Calculated properties

Mo$_{3}$W$_{2}$Ta (I4/mmm)
functional: HSE
density of states within about 0.4 eV of the Fermi level: 0.362 states/eV per atom

Y2Si2O7 (P21/m), +2% biaxial strain in the (001) plane, other dimensions held
functional: GGA-PBEsol
energy relative to the unstrained cell: 7.975 meV/atom
mean in-plane stress, positive in tension: 5.114 GPa

Al$_{3}$Ag$_{2}$IrHf$_{3}$ (P$\bar{6}$2m), under 12 GPa
functional: GGA-PBEsol
volume: 16 Å³/atom

Au$_{4}$Nb (I4/mmm)
functional: HSE
energy of formation: -0.1 eV/atom